compound & symmetry & method & remark & formation energy from the elements [eV per atom] \\
\hline
MgBeZn$_2$S$_4$ & I-42m, tetragonal & MACE-MPA-0 (machine-learned potential) & - & -1.01 \\
Mg$_4$Pd$_2$GaAl & P-62m, hexagonal & MS-B86bl & doubtful: it includes the strain energy of another functional's geometry & -0.53 \\
Hf$_2$Pt$_3$Si$_4$ & P-3m1, trigonal & HSE06 hybrid DFT & doubtful: it includes the strain energy of another functional's geometry & -0.68 \\
Ta2Mo3 & C2/m & r2SCAN meta-GGA & - & -0.11 \\
Hf$_4$NiPd$_7$Pb$_4$ & P-43m, cubic & MACE-MPA-0 (machine-learned potential) & - & -0.43 \\
Ti$_4$C$_3$O & Cmmm, orthorhombic & TPSS & doubtful: it includes the strain energy of another functional's geometry & -1.46 \\
NbW$_2$S$_3$Te$_3$ & Cm, monoclinic & HSE06+D3(BJ) & doubtful: it includes the strain energy of another functional's geometry & -0.63 \\
Zr$_2$CdAl & P4/mmm, tetragonal & SOGGA & - & -0.34 \\
PbMn$_2$Cl$_6$ & P-31m, trigonal & DFT-LDA & doubtful: it includes the strain energy of another functional's geometry & -1.09 \\
ScRh4Ga3 & R-3m & r²SCAN+SOC & - & -0.90 \\
CoCuAl$_6$ & P-6m2, hexagonal & r2SCAN meta-GGA & - & -0.14 \\
potassium hexafluorotantalate & R-3m, rhombohedral & PET-MAD-S 1.6 (machine-learned potential) & - & -3.47 \\
murdochite-type Mg$_6$MnO$_8$ & - & DFT (PBEsol) & - & -2.62 \\
U$_2$PN$_2$ & I4/mmm, tetragonal & DFT (PBEsol) & - & -1.25 \\
MgZn$_2$S$_3$ & C222, orthorhombic & DFT-LDA & doubtful: it includes the strain energy of another functional's geometry & -1.09 \\
Cd$_3$Mg$_3$S$_2$Te$_4$ & P3m1, trigonal & DFT-LDA & doubtful: it includes the strain energy of another functional's geometry & -0.71 \\
HfGeO4 & I-4m2 & OFR2 & - & -2.58 \\
Pb$_2$HgZn$_2$Te$_5$ & R3m, rhombohedral & DFT-LDA & doubtful: it includes the strain energy of another functional's geometry & -0.12 \\
C8H7SbTe2 & P21 & rVV10 & - & 0.22 \\
Sn7SSe4Te2 & R-3m & optB88-vdW & doubtful: it includes the strain energy of another functional's geometry & -0.51 \\
CuAgCdSiSe$_2$Te$_2$ & Aem2, orthorhombic & PET-OMat-S+D3(BJ) (machine-learned potential) & - & -0.19 \\
MoCo5 & Cmmm & PET-OMat-S (machine-learned potential) & - & 0.05 \\
Ba$_4$N$_2$S & Fd-3m, cubic & PBEsol+D3(BJ) & - & -1.22 \\
Ag$_7$Cu & I4/mmm, tetragonal & r2SCAN meta-GGA & - & 0.04 \\
Y2AlSi & Amm2 & r2SCAN meta-GGA & - & -0.75 \\
Ge$_2$Ga$_2$Se$_5$ & P-3m1, trigonal & HSE06 hybrid DFT & doubtful: it includes the strain energy of another functional's geometry & -0.34 \\
SrTiH$_4$ & R-3m, rhombohedral & r²SCAN+SOC & - & -0.38 \\
Nb3TaC3 & R3m & DFT (PBEsol) & - & -0.63 \\
V$_7$Sn & I4/mmm, tetragonal & r2SCAN meta-GGA & - & -0.05 \\
Mo6SnSi & P4/mmm & rMS-RPBEl & - & 0.10 \\
V$_3$Pt$_4$ & I4/mmm, tetragonal & r2SCAN meta-GGA & - & -0.47 \\
Nb$_3$VC$_3$ & R3m, rhombohedral & MACE-MPA-0 (machine-learned potential) & - & -0.52 \\